Computed values

rev-vdW-DF2 predicts that the decomposition of surface-bound PtCl2(CO)2 to surface-bound PtCl(CO)2 and Cl on Si-terminated PtSi(011) (b < a < c) bearing an Si precoverage of 15.8 per nm² (1.58 nm² cell) (remark: the barrier may be too high, as the path starts above the reactants' lowest state; the saddle has no imaginary mode on a rigid slab; the search may have missed a lower arrangement of the layer; the saddle is mainly another motion than the bond's breaking) has a TS Pt···Cl distance (bond cleavage) of 2.39 Å, a net atomic Bader charges summed over the adsorbate in the transition state of -1.34 e and a zero-point energy contribution to the forward activation barrier of -0.03 eV.